1. InAl5As6 (P31m, no. 157): HSE06@PBE calculated band gap 2.0 eV